crystal, space group, system, theory, result
BC8 Sn, -, -, revPBE, N(E) within ~0.2 eV of EF 0.289 states/eV per atom
WTaSe2Te2, P-6m2, "+1.6% uniaxial strain along [1-100], other dimensions held", optB86b-vdW, N(E) within ~0.2 eV of EF 0.553 states/eV per atom; energy relative to the unstrained structure 2.724 meV atom⁻¹; uniaxial normal stress (compression negative) 2.258 GPa
ordered Sn0.2Si0.3Ge0.5, "R3m, no. 160", -, PBE, N(E) within ~0.2 eV of EF 0.064 states/eV per atom
InN, "P-6m2, no. 187", -, PBEsol, N(E) within ~0.2 eV of EF 0.171 states/eV per atom; ⟨vF⟩ 4.083 10⁵ m/s; E − EWZ 535.9 meV atom⁻¹
TaTiSi2, Cmmm, -0.8% biaxial strain in the (010) plane, PBE, N(E) within ~0.2 eV of EF 0.499 states/eV per atom
NbP, P-6m2, -1.5% biaxial strain in the (0001) plane, MS2, N(E) within ~0.2 eV of EF 0.177 states/eV per atom; ⟨vF⟩ 3.290 10⁵ m/s
Ir2RhNiAl4, "P4mm, no. 99", -, PBE, N(E) within ~0.2 eV of EF 0.415 states/eV per atom
Nb3ZrCN3, "Pm, no. 6", -, PBE, N(E) within ~0.2 eV of EF 0.382 states/eV per atom
bcc Ta, -, +1% biaxial strain parallel to (001), PBE, N(E) within ~0.2 eV of EF 1.320 states/eV per atom; ⟨vF⟩ 6.031 10⁵ m/s
RhCo3Pt, "R3m, no. 160", -0.8% biaxial strain parallel to (0001), LDA, N(E) within ~0.2 eV of EF 1.342 states/eV per atom; DOS spin polarization near EF -26.19 %; largest single-site spin moment (m_max) 1.666 μB
PtTe2, P-3m1, -, LDA, N(E) within ~0.2 eV of EF 0.434 states/eV per atom
gamma-TiCu, "P4/nmm, no. 129", -, PBEsol, N(E) within ~0.2 eV of EF 0.599 states/eV per atom